First-principles data

| compound | symmetry | system | theory | remark | result |
|---|---|---|---|---|---|
| hexagonal HfRuGe | P-62m | at the r2SCAN equilibrium geometry | LAK | - | G/A (ballistic) across (0001) 0.757 ×10¹⁵ S/m²; G/A (ballistic) across (10-10) 0.180 ×10¹⁵ S/m²; G/A (ballistic) across (11-20) 0.177 ×10¹⁵ S/m²; G/A (ballistic) across (10-11) 0.654 ×10¹⁵ S/m² |
| trigonal Nb2C | P-3m1 | at the r2SCAN equilibrium geometry | LAK | the lattice has imaginary phonons at 295 K in one or more functionals | G/A (ballistic) across (0001) 0.334 ×10¹⁵ S/m²; G/A (ballistic) across (10-10) 0.304 ×10¹⁵ S/m²; G/A (ballistic) across (11-20) 0.301 ×10¹⁵ S/m²; G/A (ballistic) across (10-11) 0.319 ×10¹⁵ S/m² |
| La3TiBi5 | P63/mcm | r2SCAN structure | DFT-PBEsol | without dispersion, so weakly bound layers or chains may lie too far apart | G/A (ballistic) across (0001) 0.292 ×10¹⁵ S/m²; G/A (ballistic) across (10-10) 0.125 ×10¹⁵ S/m²; G/A (ballistic) across (11-20) 0.126 ×10¹⁵ S/m²; G/A (ballistic) across (10-11) 0.259 ×10¹⁵ S/m² |
| tetragonal CsCu4Se3 | P4/mmm | at the r2SCAN equilibrium geometry | DFT-PBEsol | - | G/A (ballistic) across (001) 0.0775 ×10¹⁵ S/m²; G/A (ballistic) across (100) 0.275 ×10¹⁵ S/m²; G/A (ballistic) across (110) 0.264 ×10¹⁵ S/m²; G/A (ballistic) across (101) 0.261 ×10¹⁵ S/m²; G/A (ballistic) across (111) 0.258 ×10¹⁵ S/m² |
| orthorhombic NiSi | Pmmn | a < b setting | RPBE | not checked against measurements | G/A (ballistic) across (111) 0.563 ×10¹⁵ S/m²; average Sharvin conductance per unit area over all plane orientations 0.577 ×10¹⁵ S/m² |
| orthorhombic Re2P | Pnma | DFT-r2SCAN optimised structure, b_0 < a_0 < c_0 | DFT-PBEsol | - | G/A (ballistic) across (111) 0.566 ×10¹⁵ S/m² |
| orthorhombic Y3Rh2Si3 | Cmcm | r²SCAN geometry, a < b < c setting | hybrid DFT (HSE06) | - | G/A (ballistic) across (111) 0.300 ×10¹⁵ S/m² |
| LaRh3 | R-3m | r2SCAN structure | hybrid DFT (HSE06) | - | G/A (ballistic) across (0001) 0.535 ×10¹⁵ S/m²; G/A (ballistic) across (10-10) 0.628 ×10¹⁵ S/m²; G/A (ballistic) across (11-20) 0.646 ×10¹⁵ S/m²; G/A (ballistic) across (10-11) 0.626 ×10¹⁵ S/m² |